Task: estimate the r2SCAN+U result for Cu2O(SeO4) (C2/c).
Answer: shortest Se–O bond length 1.62 Å and shortest Cu–O bond length 1.96 Å